detailed balance with unit sticking on optB88-vdW//rev-vdW-DF2 gives the BH$_{2}$OCH(CH$_{2}$N(CH$_{3}$)$_{2}$)(CH$_{3}$) adsorbate on the Ni(111) slab (remark: the same calculation in rev-vdW-DF2 missed its lab check on binding energies) a base-10 logarithm of the desorption rate constant in s⁻¹ at 200 °C of -0.8, a base-10 logarithm of the desorption rate constant in s⁻¹ at 300 °C of 2.4 and a base-10 logarithm of the desorption rate constant in s⁻¹ at 400 °C of 4.7.

r²SCAN ΔSCF on r²SCAN+rVV10 geometries predicts that a Hf atom (in Cl3Hf; bonded to 3 Cl, and to 2 O of the surface) of the adsorbed product of the step HfCl4 → HfCl3* + Cl* on clean Cu$_{2}$O(111) surface (θ = 0.81 nm⁻²) (remark: not checked against measurements; another termination may be more stable; the surface is metastable, as it has a lower form; the product may have lower forms; less sure for a transition metal in a compound) has a Hf 4f7/2 BE shift, initial-state part (reference: Hf bonded to 4 Cl in gas-phase HfCl$_{4}$) of -0.75 eV.

DFT (PBEsol) predicts that interstitial C at the (111) twin boundary in MnP-type NiSi (one solute atom per 1.14 nm²) (remark: not checked against measurements; the cut leaves faces that lie above the crystal's plain ones) has a Rice-Wang embrittlement energy per solute atom, signed negative for embrittlers and positive for cohesion enhancers, solute at its lowest-energy site on either fracture surface of -0.41 eV.

hybrid DFT (HSE06) predicts that Os on Mo's site in free-standing monolayer 2H-MoTe2 has a most stable charge state for E$_{F}$ at midgap of 0.00 e, a most positive stable charge state of 1 e and a minimum stable charge state of -1 e.

LC-ωPBE-D3(BJ)/SMD//B3LYP-D4 with no outer waters predicts that the aqueous-phase ligand substitution [Cd(H$_{2}$O)$_{7}$]²⁺ + HO$_{2}$⁻ → [Cd(HO$_{2}$)(H$_{2}$O)$_{5}$]⁺ + 2 H$_{2}$O (ligand, in any protonation state: peroxide) (remark: the same calculation in ωB97M-V/SMD missed its lab check; the method's mean absolute error on like measurements is 8.8 log units; a structure keeps a stray imaginary mode) has a binding constant expressed as log10 K at 25 °C of 10.6.

r²SCAN+rVV10 predicts that a Cl atom (in Cl3Hf; bonded to Hf; accepting an H bond from O; Cl-Hf 2.40 Å; one of 2 alike) of the adsorbed product of the step O-H* + HfCl4 → O-HfCl3* + HCl on α-Al$_{2}$O$_{3}$ (0001) (hydroxylated, bridging OH: 15.3 nm⁻²) (θ = 0.73 nm⁻²) (remark: the product may have lower forms) has a H···acceptor distance of the hydrogen bond accepted from O of 2.35 angstrom and a height above the topmost non-hydrogen atom of the adsorbate-free surface of 2.8 angstrom.

r²SCAN+rVV10 predicts that a Ga atom (in C2H6Ga; bonded to 2 C, and to 2 Si and 2 Ti of the surface) of reacted GaMe3 (split into C2H6Ga (on Si and Ti) and CH3 (on Si and Ti)) on bare C54-TiSi2(001) (coverage 0.64 per nm²) (remark: the thin slab distorts; the surface is metastable, as it has a lower form; other products may be lower) has a Ga-C bond length (min) of 2.00 angstrom, a longest Ga–C bond length of 2.01 angstrom, a shortest Ga–Si bond length to the surface of 2.42 angstrom, a longest adsorbate–surface Ga–Si bond of 2.44 angstrom, a shortest Ga–Ti bond length to the surface of 2.74 angstrom and a longest adsorbate–surface Ga–Ti bond of 2.93 angstrom.

LAK on r²SCAN geometries gives an O atom (bonded to 3 In and 1 Ga; 2.92 Å from the defect) at an O vacancy holding one H (charge -1; as H on metal; the missing O was bonded to 4 In; nearest metals In at 1.7 Å, In at 1.9 Å, In at 2.2 Å, In at 3.1 Å and In at 3.7 Å) in amorphous oxide with a metal composition of In:Ga:Zn = 10:1:1 (remark: such values missed their lab check; a learned potential made the glass; it may ionize in a larger cell; metals trap two of the electrons, and in HSE06 such forms are almost never as stable as charge +1) an oxygen-17 quadrupolar coupling C_Q of 2.69 MHz.

PBE0-D3(BJ) predicts that the gas-phase reaction SbBr3 + HF → SbFBr2 + HBr has an absolute value of the TS imaginary frequency of 237 1/cm, a F-H distance of the breaking bond at the TS of 1.108 angstrom, a Sb-Br distance of the breaking bond at the TS of 2.964 angstrom, a r‡(Br···H), forming of 1.736 angstrom and a r‡(Sb···F), forming of 2.138 angstrom.

DFT (r2SCAN) gives GaN (space group P63mc) with 1.39% Zn occupancy of the Ga sites (6.1×10²⁰ Zn atoms per cm³) (periodic arrangement of neutral dopant atoms, cell size and shape as in the undoped r2SCAN bulk) (remark: not checked against measurements) a difference in Fermi level depth in the valence band (with SOC minus without, undoped host, rigid bands, equal hole count) of 0.002 eV.

detailed balance with unit sticking on optB88-vdW//rev-vdW-DF2 gives single-atom Cl adsorbate on the mixed Al+Ni termination of NiAl(110) (remark: the same calculation in rev-vdW-DF2 missed its lab check on binding energies) a base-10 logarithm of the desorption rate constant in s⁻¹ at 200 °C of -20.5, a base-10 logarithm of the desorption rate constant in s⁻¹ at 300 °C of -14.5 and a base-10 logarithm of the desorption rate constant in s⁻¹ at 400 °C of -10.3.

rev-vdW-DF2 with HSE06 band edges gives a substitutional arsenic impurity at the indium site (As$_\text{In}$) in indium aluminum nitride InAl$_{7}$N$_{8}$ (Cm, no. 8) (chemically ordered alloy, elemental reservoirs (Δμ$_{i}$ = 0 for all species)) (remark: not checked against measurements) a formation energy with the Fermi level at midgap of 0.78 eV and a stable charge state q at midgap E$_{F}$ of 2 e.